Ba1 Pt1 in P6₃/mmc was studied in r2SCAN+rVV10, where its modulus of rigidity (G) equals 20 GPa and its elastic modulus equals 53 GPa. Within DFT (r2SCAN), the (11-20) surface of La2MgGeO6 in R-3 is found to have an electron affinity χ from a semilocal functional of 1.68 eV and a semilocal IP of 6.65 eV. Nb1 Re1 Ta2 in Fm3̄m was studied in DFT (r2SCAN), where its cell volume per atom equals 16.9 Å³/atom. Within HSEsol, Cd2 Cu1 Ga1 Te4 in I4̄2m is found to have a ΔEf of -0.45 eV/atom. Within DFT (r2SCAN), Ni1 W1 in P2₁/m is found to have a ΔEf of 0.06 eV/atom. Mg3MnO4 in R-3m was studied in r2SCAN+U, where its net spin moment equals 0.00 μB/atom. Co1 Cu1 Hf2 Sn2 in I4̄2d was studied in DFT (r2SCAN), where its cell volume per atom equals 19.0 Å³/atom. Ru12 Si7 U2 in P6̄ was studied in DFT (r2SCAN), where its K0 equals 225 GPa.